Computed values

gaseous GaCl2(AsH3), name: (arsine)dichlorogallium by ωB97M-V//ωB97X-D3(BJ) -> Ga 4s contribution to the hole orbital after ionisation without geometry relaxation 36 %, Cl 3p contribution to the hole orbital after ionisation without geometry relaxation 27 %, Ga 4p contribution to the hole orbital after ionisation without geometry relaxation 21 %, As 4p contribution to the hole orbital after ionisation without geometry relaxation 4 %, fraction of the orbital vacated by vertical ionization not spanned by the occupied free-atom shells 6 %, r_rms (ionized orbital, vertical ionization) 2.1 Å
transfer of one H atom from SiH3N(C(CH3)(NCH(CH3)2))(CH(CH3)2)* to the Si-terminated NiSi2(111) surface, leaving SiH2N(C(CH3)(NCH(CH3)2))(CH(CH3)2)* by harmonic transition-state theory on optB88-vdW//rev-vdW-DF2 (remark: the same calculation in rev-vdW-DF2 missed its lab check on barriers) -> log10(kf/s⁻¹) at 200 °C 2.2, log10(kf/s⁻¹) at 300 °C 3.6, log10(kf/s⁻¹) at 400 °C 4.6, log10 kb (s⁻¹ per site, unit coverages) at 300 °C -3.5, log10 of the reactive sticking probability at 300 °C -7.5
a-InGaZnO4 model prepared by cooling at 270 K/ps, In atom (bonded to 5 O; to 4 O without the defect; 2.85 Å from the defect) at interstitial H (charge -1; as a hydroxyl; nearest metals Ga at 2.4 Å, In at 2.5 Å, Zn at 2.5 Å, In at 2.8 Å and In at 2.8 Å) by LAK on r²SCAN geometries (remark: such values missed their lab check, which had only other elements; a learned potential made the glass; metals trap two of the electrons, and in HSE06 such forms are almost never as stable as charge +1; includes a lasting rearrangement of the glass) -> ¹¹⁵In nuclear quadrupole coupling constant (C_Q) -95 MHz
monoclinic ZrO2 (P21/c) with uncompensated O vacancies on 1.56% of O sites, coherent with the polar phase's (111) plane at 0% biaxial strain, in its own energetically preferred orientation, Zr32O63 simulation cell by r²SCAN+rVV10 (remark: not checked against measurements; the monoclinic phase is strongly distorted) -> shortest pseudocubic lattice parameter 5.090 Å, intermediate pseudocubic lattice constant 5.195 Å, longest pseudocubic axis 5.399 Å
H:Si0.5Ge0.5(100)-(2×1) with both atoms of every dimer singly H-terminated, C atom (in C6H18N3Sn; bonded to 3 H and N; one of 6 alike) of reacted Sn(NMe2)4 (split into C6H18N3Sn (on Ge) and C2H6N (on Si)), surface coverage 0.82 nm⁻² by HSE06 ΔSCF on r²SCAN+rVV10 geometries (remark: not checked against measurements; one random arrangement of the alloy; other products may be lower) -> ΔBE(C 1s) relative to C bound to 3 H and N in TDMASn vapor -1.16 eV
O in-diffusion saddle point at the (110)-oriented W surface, 1.8 O atoms/nm², between its most stable site on the surface and that 2.15 to 4.3 Å deep by rev-vdW-DF2 -> largest host-lattice atomic displacement u_max 0.29 Å, strain energy in the host matrix 1.86 eV
aqueous [TiCl6]²⁻, octahedral, singlet by ωB97M-V/SMD//B3LYP-D4 with no outer waters -> Wiberg bond index (WBI) between Ti and Cl 0.72
first intermediate in the aqueous cleavage of the Si-N bond of Si(NH2)3-NHSiH3 (a cluster model of silicon nitride) by HF with H3PO4, 3 further explicit waters, etchant at 1 mol/L, its parts already together, associative path; at this point: adduct by ωB97M-V/SMD//B3LYP-D4 -> Si–N(leaving group) Wiberg bond index 0.82, intrinsic atomic orbital (IAO) charge on the Si center 1.80 e, IAO-derived partial atomic charge on the N being displaced -1.17 e, Wiberg bond index (WBI) for the new Si-F bond 0.49
layer of (100)-oriented o-Hf0.5Zr0.5O2 with an amorphous SiO2 underlayer, Hf atom (bonded to 6 O at 1.97 to 2.30 Å; 2.1 Å from the defect's centre; 4.0 Å into the orthorhombic Hf0.5Zr0.5O2 from the interface) at an O vacancy (charge 0; 5.7 Å into the orthorhombic Hf0.5Zr0.5O2 from the interface) in a stack by HSE06 ΔSCF (remark: atoms' shifts narrowly missed their lab check; one small model of the interface; the alloy is an ordered stand-in; the frozen core made Hf's shifts 21% too large in test molecules) -> ΔEB(Hf 4f) relative to the same atom in the defect-free system -0.60 eV
the reaction SiIOCH(CH3)2* → CH3CH(CH3)O* + SiI* on Si-terminated C54-TiSi2(111) by r²SCAN+rVV10//rev-vdW-DF2 (remark: not checked against measurements) -> ΔrE for separately adsorbed species 0.20 eV
amorphous 3:2:1 indium-gallium-zinc oxide, Ga atom (bonded to 4 O at 1.84 to 1.89 Å), defect-free quenched configuration #1 by r²SCAN with semicore states (remark: such values missed their lab check; a learned potential made the glass) -> ⁷¹Ga quadrupolar coupling constant C_Q 21.8 MHz
vacuum-separated ZrO2 (101) slab containing 3 cation planes and constructed from the tetragonal structure (space group P42/nmc), Miller indices refer to a 3.6 × 3.6 × 5.2 Å cell, 4 O per 45 Å² cell on each surface replaced by 2 F each by LDA on r²SCAN+rVV10 geometries (remark: not checked against measurements) -> bulk energy of the parent phase with respect to monoclinic P21/c bulk 54.7 meV per cation